Simulation summary

1. clean GaSb(110) surface, etch step *GaCl + HCl(g) → *GaCl-Cl + H (on 1 Sb) (HCl splitting its H-Cl bond; once the site has reacted with 1 HCl), 1.58 nm² surface cell: r2SCAN+rVV10 (remark: the saddle covers only a later part of the step) Ga-Cl distance at the transition state (a bond that the reaction forms) 2.50 Å, scissile Cl–H bond length in the transition structure 1.51 Å